| Formula | Symmetry | Theory | Remark | Energy of mixing from C2BiO3 and C2SbO3 in the C2/m structure [meV/atom] |
|---|---|---|---|---|
| BiC$_{4}$O$_{6}$Sb | No. 8 | OFR2 | doubtful: it includes the strain energy of another functional's geometry | 2.721 |